DFT results

Crystal & Symmetry & Method & Conduction-band effective mass [mₑ] \\
\hline
C₄H₁₄Cl₂NO₈Sm & P2₁ & r2SCAN+rVV10 & 2.40 \\